Computed values

| crystal | space group | case | method | remark | result |
|---|---|---|---|---|---|
| BaCo2B2 | I4/mmm | (100) surface, 12.6 Å film | DFT-HSE06 | - | density of states within about 0.2 eV of the Fermi level 0.294 states/eV per atom |
| orthorhombic Ti2Hf3C2N3 | Imm2 | - | DFT-HSE06 | - | density of states within about 0.2 eV of the Fermi level 0.243 states/eV per atom |
| L12 Al3Ti | Pm-3m | (111) surface plane, d_slab = 6.8 Å | rev-vdW-DF2 | - | density of states within about 0.2 eV of the Fermi level 0.568 states/eV per atom |
| PtRh8 | - | (110) film, film thickness ~11 Å, {100}-oriented with respect to the parent cubic axes, Ir in place of the outermost Rh | DFT-PBEsol | - | density of states within about 0.2 eV of the Fermi level 1.324 states/eV per atom |
| trigonal Hf3C2N | P-3m1 | (10-10) surface plane, d_slab = 5.6 Å | r2SCAN+SOC | - | density of states within about 0.2 eV of the Fermi level 0.559 states/eV per atom |
| tetragonal InNi2Pu2 | P4/mbm | (100) surface plane, d_slab = 3.5 Å | DFT-PBEsol | not the ground state | density of states within about 0.2 eV of the Fermi level 4.144 states/eV per atom; spin polarisation near the Fermi level 89.21 %; largest spin moment on one atom 4.846 μB |
| trigonal Cu4PtCo | P-3m1 | (10-10) surface plane, d_slab = 9.0 Å | HSE12s | - | density of states within about 0.2 eV of the Fermi level 0.259 states/eV per atom; spin polarisation near the Fermi level -3.20 %; largest spin moment on one atom 2.375 μB |
| Co3Zn | P4/mmm | (110) surface, 3.6 Å film | PBEsol+SOC | - | density of states within about 0.2 eV of the Fermi level 1.417 states/eV per atom; largest spin moment on one atom 1.753 μB; largest orbital moment on one atom, in size 0.125 μB |
| tetragonal PdCoLaSb2 | P4/nmm | - | DFT (LDA) | - | density of states within about 0.2 eV of the Fermi level 0.533 states/eV per atom |
| hexagonal RhSrAs | P63/mmc | (11-20) surface plane, d_slab = 8.3 Å | r2SCAN+SOC | - | density of states within about 0.2 eV of the Fermi level 0.633 states/eV per atom |
| tetragonal CuMg4O5 | I4/mmm | (110) surface plane, d_slab = 4.2 Å | DFT-PBEsol | - | density of states within about 0.2 eV of the Fermi level 0.105 states/eV per atom; spin polarisation near the Fermi level 8.35 %; largest spin moment on one atom 0.139 μB |
| Pt2PdNi3 | P3m1 | (11-20) surface, 8.0 Å film | DFT-HSE06 | - | density of states within about 0.2 eV of the Fermi level 0.333 states/eV per atom; spin polarisation near the Fermi level -28.14 %; largest spin moment on one atom 1.442 μB |